- gallium(III) selenide (space group C2/m): r²SCAN+rVV10 (remark: without LO-TO splitting) highest zone-center phonon 311 cm⁻¹